Calculated properties

[SevenNet-0 (machine-learned potential)] AcHO₂ in P2₁/m, #11, (1 0 0) face, 17.3 Å film: surface energy = 0.42 J/m2
[SCAN] In₂SbBi in I4̄2d, #122, (1 1 0) face, 7.0 Å film: electron affinity = 4.28 eV
[GGA-PBEsol] MgNb2S4 in Pnnm (remark: doubtful): electron effective mass = 0.54 m_e
[HSE] Ge6Si9Sb in P1, close pair (remark: doubtful: it includes the strain energy of another functional's geometry): interaction energy of the pair (negative for attraction) = 0.347 eV
[r²SCAN] cubic BN, palladium replacing boron (Pd_{B}), 1 in 27: net spin moment of the cell = 3 μB
[GGA-PBEsol] CoGaB₂O₆ in R3̄, #148, cadmium replacing gallium (Cd_{Ga}), 1 in 4: theoretical widest gap near the Fermi level = 0.893 eV, theoretical gap between filled and empty levels = 0.000 eV
[r2SCAN+D3(BJ)-ATM+SOC] Ca₄MgAu in F4̄3m, #216, copper replacing magnesium (Cu_{Mg}), 1 in 4: density of states within about 0.4 eV of the Fermi level = 0.834 states/eV per atom
[HSE] Ca₂HgI₄ in R3̄m, #166, neutral vacancy on the calcium sublattice (V_{Ca}), 28-atom cell: theoretical gap between filled and empty levels = 1.711 eV
[r²SCAN] CuCoSnS₄ in Imma, #74, aluminum replacing cobalt (Al_{Co}), 1 in 4: substitution energy = -1.98 eV
[PET-OMAD-S (machine-learned potential)] Ti₆N₂O in P3̄1m, #162, neutral vacancy on the nitrogen sublattice (V_{N}), 27-atom cell, from the pure elements: formation energy = 4.42 eV
[r2SCAN+D4] Sr₃AlO₄H in I4/mcm, #140, neutral vacancy on the oxygen sublattice (V_{O}), 36-atom cell, from the pure elements: formation energy = 6.71 eV
[PBEsol+DMFT] Mn₂Fe₃Ni₃ in P4mm, #99: largest lasting moment of a d shell in the paramagnet = 3.405 μB, largest instantaneous moment of a d shell = 3.594 μB
[GGA-PBEsol] Mg₂LaPd₂ in I4/mmm, #139, cerium replacing lanthanum (Ce_{La}), 1 in 5: lattice constant a = 4.097 Å, lattice constant c = 12.39 Å, mean distance from the doped site to its 8 nearest neighbours = 3.152 Å, change in volume per atom = -0.708 %
[r²SCAN] Zr₂Ta₃Ir in P6₃/mmc, #194, (101̄0) face, 9.5 Å film: work function = 3.89 eV
[r²SCAN] V4Cr in R-3m: volume = 12.8 Å³/atom
[vdW-DF3-opt1] ordered Sn₀.₂₅Ge₀.₇₅ in Cmcm, #63, (0 0 1) face, 4.2 Å film, hydrogen-capped: electron affinity = 3.49 eV
[r²SCAN] MgTaIr₂ in P4/mmm, #123, neutral antisite tantalum on the magnesium sublattice (Ta_{Mg}), 32-atom cell: density of states within about 0.4 eV of the Fermi level = 0.533 states/eV per atom
[r²SCAN] Hf3Ti4N7 in I4mm, Zr substituting for Ti (site 4 of 4), 25% Zr: density of states within about 0.4 eV of the Fermi level = 0.359 states/eV per atom
[r²SCAN] Sc₄Ir₂Pt in R3̄m, #166, neutral vacancy on the scandium sublattice (V_{Sc}) (13-fold site), 28-atom cell, from the pure elements: formation energy = 3.66 eV
[MACE-MPA-0 (machine-learned potential)] Nb₅Mn₄Ru in P4/mmm, #123: shear modulus (Hill average) = 75.70 GPa, Young's modulus (Hill average) = 204.2 GPa, elastic constant C11 = 365.5 GPa, elastic constant C12 = 155.6 GPa, elastic constant C13 = 161.6 GPa, elastic constant C33 = 335.6 GPa
[BLYP] MgHfZn2 in P4/mmm: density of states within about 0.4 eV of the Fermi level = 0.395 states/eV per atom
[GGA-PBEsol] CsCl-type RhIn, tin replacing indium (Sn_{In}), 1 in 16: substitution energy = 0.12 eV
[r²SCAN] Rb₂SrZn₂S₄ in C2/m, #12: electron effective mass = 0.30 m_e
[r²SCAN] Hf₁₀ZrTiSn₄Ge₂ in Imm2, #44: density = 11.25 g/cm³, mean distance to the nearest neighbour = 2.804 Å, lattice constant a = 7.595 Å, lattice constant b = 13.08 Å, lattice constant c = 7.561 Å, mean distance from Zr to its 12 nearest neighbours = 3.095 Å
[SevenNet-l3i5 (machine-learned potential)] CaRh2GaSi in I4mm, (100) surface, 6.2 Å film: surface energy = 1.30 J/m2
[DD-RSH-CAM] Li₄OsH₆ in R3̄c, #167, neutral antisite osmium on the lithium sublattice (Os_{Li}) (6-fold site), 44-atom cell: theoretical gap between filled and empty levels = 2.262 eV, net spin moment of the cell = 1 μB, largest spin moment on one atom = 0.675 μB
[HSE] Y₄TaN₅ in I4, #79, (1 1 0) face, 5.3 Å film (remark: doubtful: it includes the strain energy of another functional's geometry): surface energy = 1.85 J/m2
[HSE] Fe₄RhPd₄ in I4/mmm, #139: magnetic moment = 1.76 μB/atom
[HSE12] Ag₆Zn₆Sn in C2/m, #12, copper replacing silver (Cu_{Ag}) (site 3 of 3), 1 in 12: density of states within about 0.4 eV of the Fermi level = 0.211 states/eV per atom
[GGA-PBEsol] Mg₂Pd₄In₃ in P3̄m1, #164, (112̄0) face, 6.8 Å film: work function = 4.29 eV
[HSE] Cd₃ZnS₃Se in Cm, #8, (0 1 0) face, 6.1 Å film: theoretical band gap = 3.00 eV
[GGA-PBEsol] TaNbCN in P3m1, #156, fluorine replacing nitrogen (F_{N}), 25% F: density of states within about 0.4 eV of the Fermi level = 0.386 states/eV per atom